Simulation summary

- HS–Si–Si–OCH3 dimers at −0.5% strain: Quantum ESPRESSO (PBE, equivalent core) O 1s binding energy shift -0.21 eV, ΔE_B(Si 2p) of the left atom 0.51 eV